Computed values

With r²SCAN, we obtain for As₆Cd₃Sb₂Sn₄Zn [P1] a density of 5.588 g/cm³, a mean distance to the nearest neighbour of 2.613 Å, a lattice constant a of 7.475 Å, a lattice constant b of 7.527 Å, a lattice constant c of 8.759 Å and a mean distance from Cd to its 4 nearest neighbours of 2.691 Å.

Calculations on the P(Se) defect (next to 3 Cu and 1 Ge) in orthorhombic copper germanium selenide (1 in 15) with GGA-PBEsol (remark: doubtful: it relaxed to a cell whose proportions differ from the given one's by over 8%) yield a substitution energy of 0.52 eV.

With AM05, we obtain for the neutral V(Ag) defect (site 3 of 3) in Ag₅Al [Cmmm] (36-atom cell) a density of states within about 0.4 eV of the Fermi level of 0.300 states/eV per atom.

Calculations on As substituting for S (site 2 of 3) in P2S5 [C2/c] (1 in 40) with r2SCAN+D3(BJ) yield a net spin moment of the cell of 1 μB and a largest spin moment on one atom of 0.138 μB.

With HISS, we obtain for the (100) surface plane of Pd₅Rh [Cmmm] (7.7 Å film) (remark: doubtful: it includes the strain energy of another functional's geometry) a surface energy of 1.64 J/m2.

With HSE, we obtain for the neutral V(S) defect in Pd₅SSc [P4/mmm] (28-atom cell) a density of states within about 0.4 eV of the Fermi level of 0.268 states/eV per atom.

With r²SCAN, we obtain for Ca₃STe₂ [P6₃/mmc] a theoretical band gap of 1.98 eV.

Calculations on a sheet of scandium oxychloride [Pmmn] (1 layer) with r2SCAN+rVV10 yield a cleavage energy of 0.21 J/m2.

Calculations on the Al(In) defect in Co₂InY [Pmma] (1 in 8) with HSE yield a density of states within about 0.4 eV of the Fermi level of 0.317 states/eV per atom, a spin polarisation near the Fermi level of 28.78 %, a net spin moment of the cell of 30.18 μB and a largest spin moment on one atom of 2.169 μB.

With LDA+U, we obtain for K2PuCl6 [C2/m] a largest spin moment on one atom of 3.999 μB.

Calculations on CeIr2Ge2 [P4/nmm] with GGA-PBEsol (remark: doubtful) yield a density of states within about 0.2 eV of the Fermi level of 0.968 states/eV per atom.

With HSE, we obtain for the (100) surface plane of Au₆Cu₃Ga₂ [P1̄] (13.7 Å film) a theoretical band gap of 0.00 eV.

With MS0, we obtain for HfTiSe4 [Pc] (remark: doubtful) a mean electron mass of 1.85 m_e.

With HSE, we obtain for the neutral As(P) defect (next to 3 As, 2 Nb and 1 Ta) in As₅Nb₂P₃Ta₂ [Cm] (36-atom cell, from the pure elements) (remark: doubtful: it includes the strain energy of another functional's geometry) a defect formation energy of 0.17 eV.

Calculations on a neutral Mo vacancy in TiMoAl4 [I-4m2] (48-atom cell) with HISS yield a density of states within about 0.4 eV of the Fermi level of 0.362 states/eV per atom.

Calculations on the neutral Frᵢ defect in FrMnSb [P4/nmm] (24-atom cell) with mTASK yield a theoretical widest gap near the Fermi level of 1.187 eV and a theoretical gap between filled and empty levels of 0.123 eV.

Calculations on the (010) surface plane of S₆Y₅ [C2/m] (11.5 Å film) with r²SCAN yield a mean distance to the nearest neighbour of 2.703 Å, a distance between the film's outermost nuclei of 9.998 Å and a shortest distance between two atoms of 2.651 Å.

Calculations on As₄CaMn₆ [P6̄m2] with BEEF-vdW (remark: not the ground state) yield a density of states within about 0.4 eV of the Fermi level of 0.714 states/eV per atom, a spin polarisation near the Fermi level of -1.87 % and a largest spin moment on one atom of 3.058 μB.

With HSE, we obtain for Cs4ZnCdSb2H2 [Pm] a theoretical band gap of 1.96 eV.

Calculations on PtS₈TiZr₂ [P2/m] with HSE06+D3 yield a volume of 21.1 Å³/atom.

Calculations on the (100) surface of Cu2SiSe3 [Cmc21] (5.7 Å film) with HSE yield a mean distance to the nearest neighbour of 2.297 Å, a distance between the film's outermost nuclei of 3.939 Å and a shortest distance between two atoms of 2.236 Å.

Calculations on the (010) surface plane of AlIn₂ [Fddd] (7.2 Å film) with vdW-DF (remark: doubtful: it includes the strain energy of another functional's geometry) yield a surface energy of 0.40 J/m2.

Calculations on the neutral V(S) defect (site 2 of 2) in BaCu₂F₂S₂Sr [P4mm] (32-atom cell) with HSE yield a theoretical widest gap near the Fermi level of 2.437 eV and a theoretical gap between filled and empty levels of 2.437 eV.

Calculations on Mg3La3PdAu2 [P-62m] with MACE-MPA-0 (machine-learned potential) yield an elastic constant C44 of 32.80 GPa, a Poisson's ratio (Hill average) of 0.340, a longitudinal speed of sound in a polycrystal of 3.477 km/s, a transverse speed of sound in a polycrystal of 1.713 km/s and an elastic Debye temperature of 195.0 K.

With SevenNet-0 (machine-learned potential), we obtain for the As(Fe) defect in L12 FePd₃ (1 in 8) a substitution energy of -0.76 eV.

With HSEsol, we obtain for the (010) surface plane of AgAuK₂O₄ [Amm2] (8.6 Å film) an electron affinity of 3.02 eV.

With r2SCAN+D3(BJ), we obtain for BiLuO₃ [Pnma] a volume of 14.3 Å³/atom.

With SOGGA, we obtain for the (11-20) surface of Hf2CSb [R-3m] (6.8 Å film) a work function of 3.91 eV.

Calculations on CuNiO₇V₂ [Cc] with GGA-PBEsol yield a transverse speed of sound in a polycrystal of 2.794 km/s and an elastic Debye temperature of 397.6 K.

With r²SCAN, we obtain for Mn3Al2B2 [Cmmm] (remark: doubtful) a volume of 10.9 Å³/atom.

With HSE, we obtain for the neutral V(Au) defect (12-fold site) in Au₃In₂Pt [C2/m] (36-atom cell, from the pure elements) (remark: doubtful: it includes the strain energy of another functional's geometry) a defect formation energy of 0.11 eV.

With PET-OMat-S (machine-learned potential), we obtain for AgCu₃Pd₂ [P4/mmm] an elastic constant C44 of 83.54 GPa and a Poisson's ratio (Hill average) of 0.381.